Computed values

With optB88-vdW, we obtain for a two-dimensional (2D) nanosheet of rhombohedral tungsten disulphide (5L) (remark: doubtful) an electron affinity (EA) of 4.12 eV.

With r2SCAN+D3(BJ), we obtain for a neutral missing Cs atom in CsVBr3 (P63/mmc) (30-site supercell) (remark: not the ground state) a net magnetic moment of the simulation cell (spin only) of 17 Bohr magnetons and a largest local magnetic moment (spin contribution) of 2.441 Bohr magnetons.

With AM05+U, we obtain for MgZn3Cd2O6 (Cm) an electron band mass of 0.18 m_0.

With DFT (PBE), we obtain for Sr3CrN3 (P63/m) a formation enthalpy of -0.85 eV per atom.

Calculations on a neutral missing O atom (site 1 of 3) in trilithium arsenate (Pmn21) (32-site supercell) with HSE06@PBE yield a calculated width of the largest electronic gap close to E_F of 5.040 eV and a calculated energy gap between occupied and unoccupied states of 5.040 eV.

With DFT (PBEsol), we obtain for a neutral missing Ca atom in hR3-calcium disilicide (48-site supercell) (remark: doubtful: the average over energy may be far from the value at the Fermi level itself, and can even change the other way) a density of states N(E) averaged over approximately E_F ± 0.4 eV of 0.184 states/eV per atom.

Calculations on a neutral In interstitial in InAl2Sb3 (P3m1) (supercell size: 36 atoms, reference: pure elements) with PET-OMAD-S (machine-learned potential) yield a formation energy E_f of 1.22 eV.

With PET-MAD-S 1.6 (machine-learned potential), we obtain for Al8AsP3Bi4 (R3m) a formation enthalpy of -0.23 eV per atom.

With DFT (PBEsol), we obtain for a C dopant on a N site (next to 4 Hf and 2 Ti) in Hf2Ti2VN5 (I4mm) (doped with 20% carbon) a density of states N(E) averaged over approximately E_F ± 0.4 eV of 0.500 states/eV per atom and a spin polarization near E_F of 7.80 %.

Calculations on Zr3Si3N8 (R3) with DFT (PBEsol) yield a unit cell dimension a of 9.185 angstrom and a c lattice constant of 6.699 angstrom.

With r2SCAN meta-GGA, we obtain for Mn3Co3Sn2 (Amm2) (remark: doubtful: it includes the strain energy of another functional's geometry) a formation enthalpy of 0.03 eV per atom.

Calculations on a sheet of NbWMoS6 (Cm) (1 layer) with DFT-LDA yield a density of states N(E) averaged over approximately E_F ± 0.2 eV of 0.386 states/eV per atom.

With DFT (PBEsol), we obtain for Al3InP2Sb2(010) surface (Cm) (10.6-Å-thick slab) an electron affinity (EA) of 4.24 eV.

With rSCAN, we obtain for a (110)-oriented slab of tantalum monocarbide (thickness t ≈ 8 Å) a work function φ of 4.27 eV.

Calculations on hafnium orthosilicate(001) surface (P21/c) (7.5-Å-thick slab) with HSE06@PBE yield an electron affinity (EA) of 2.14 eV.

With SevenNet-0 (machine-learned potential), we obtain for a neutral missing Zn atom (site 3 of 5) in CdZn5Se5Te (Cm) (supercell size: 36 atoms, reference: pure elements) a formation energy E_f of 2.09 eV.

With PBE+D3(BJ), we obtain for a neutral missing In atom (site 1 of 4) in In4Te2SeS (P3m1) (32-site supercell) (remark: doubtful: the moment doesn't fit the electron count, so bands are partly filled on this k-mesh) a calculated energy gap between occupied and unoccupied states of 0.000 eV.

Calculations on V substituting for Mo in Sr2ZnMoO6 (I4/m) (1 in 4) with DFT (PBEsol) (remark: doubtful) yield a net magnetic moment of the simulation cell (spin only) of 0.951 Bohr magnetons.

Calculations on AlZrNi2In (Cmmm) with MACE-MPA-0 (machine-learned potential) yield a formation enthalpy of -0.36 eV per atom.

With r2SCAN meta-GGA, we obtain for YPtSb (F-43m) a formation enthalpy of -1.38 eV per atom.

Calculations on HfPdSi(010) surface (Pnma) (5.8-Å-thick slab) with HSE03 yield a work function φ of 4.39 eV.

Calculations on face-centered cubic platinum(001) surface (7.9-Å-thick slab) with DFT (PBE) yield a work function φ of 5.64 eV. Measurements on Pt (fcc, Fm-3m) find a work function of 5.32 eV.

Calculations on the (010) surface of SnGe2Te3 (Cm) (4.2 Å film) with DFT (PBEsol) yield a ⟨d_NN⟩ of 2.773 angstrom, an extent of the slab's atomic coordinates along the surface normal of 2.235 angstrom and a shortest interatomic distance of 2.733 angstrom.

With DFT (PBEsol), we obtain for MnCo2(0001) surface (P-3m1) (17.9-Å-thick slab) (remark: doubtful) a ⟨d_NN⟩ of 2.381 angstrom, an extent of the slab's atomic coordinates along the surface normal of 15.67 angstrom and a shortest interatomic distance of 2.354 angstrom.